As measured, NbAl3 (I4/mmm) has a formation enthalpy of -28.4 kcal/mol, or -0.308 eV/atom (298 K). WC gives NbAl3 in #25 a formation energy of -0.24 eV per atom.
HSE06 predicts that Nb3PtS6Se2 in #156 has a calculated band gap of 0.00 eV.
PBEsol predicts that Hf2Ir2Co2InPb in P-4m2 has a formation energy of -0.30 eV per atom.
rSCAN predicts that ReFeGe in #194 has a density of states within about 0.2 eV of the Fermi level of 0.805 states/eV per atom, a spin polarisation near the Fermi level of -48.38 % and a largest spin moment on one atom of 2.372 μB.
PET-OMat-S+D3(BJ) (machine-learned potential) gives MgAl2S4 in #166 a formation energy of -1.27 eV per atom.
PBEsol gives Ni2AgSn in Ama2 a volume of 14.3 Å³ per atom.
WC gives TaNbN2 in #164 a formation energy of -1.38 eV per atom.
r2SCAN gives BaSrCl4 in #123 (+2.4% biaxial strain in the (110) plane) a hole mass (harmonic mean over directions) of 1.144 m_e, an energy relative to the unstrained cell of 7.114 meV/atom and a mean in-plane stress, positive in tension of 1.615 GPa.
PBEsol predicts that LaSnSbO6 in P-31m has a volume of 14.4 Å³ per atom.
rSCAN gives BaOsGeO6 in #149 (remark: doubtful: the gap is so narrow that the bands may be inverted) a hole mass (harmonic mean over directions) of 1.595 m_e.
r2SCAN gives NiPd2Fe in #123 a volume of 13.3 Å³ per atom.
r2SCAN+D3(BJ) gives AsTe2 in C2/m a volume of 30.9 Å³ per atom.
HSE06 predicts that Nb8In in I4/mmm (remark: without LO-TO splitting) has a highest zone-center phonon of 247 cm⁻¹.
HISS gives TiCoNiAl in #216 (remark: doubtful) a largest spin moment on one atom of 1.673 μB.
PBEsol+SOC gives NpFe2Si2 in I4/mmm (+1.5% biaxial strain in the (001) plane) (remark: doubtful) a density of states within about 0.2 eV of the Fermi level of 1.652 states/eV per atom and a largest spin moment on one atom of 0.033 μB.
PBEsol predicts that SnHg5S3TeSe2 in #8 (on the lattice of SnPb5S3TeSe2) (remark: doubtful: the gap is so narrow that the bands may be crossed or inverted) has a calculated smallest direct gap of 0.060 eV.